First-principles data

Mo at the In position (Mo_In) in InGaO3 in R3c (12.5% Mo) was studied in GGA-PBEsol, where its calculated width of the largest electronic gap close to EF equals 1.933 eV and its calculated HOMO-LUMO energy gap ΔEHL equals 0.000 eV. In experiments on undoped InGaO3 (β-Ga2O3 type, C2/m), the band gap is 3.3 eV (approximate).
A neutral Se antisite on the S site (Se_S) (site 2 of 3) in Cd4S3Se in P3m1 (32-atom cell) was studied in HSE06@PBE, where its calculated width of the largest electronic gap close to EF equals 1.699 eV and its calculated HOMO-LUMO energy gap ΔEHL equals 1.699 eV.
Pb2ZrTiO6 in P4mm was studied in LDA, where its calculated width of the largest electronic gap close to EF equals 1.755 eV and its calculated HOMO-LUMO energy gap ΔEHL equals 1.755 eV.
Al at the Pb position (Al_Pb) in PbSiC2 in P-4m2 (1 in 8) was studied in GGA-PBEsol, where its calculated width of the largest electronic gap close to EF equals 1.159 eV and its calculated HOMO-LUMO energy gap ΔEHL equals 0.000 eV.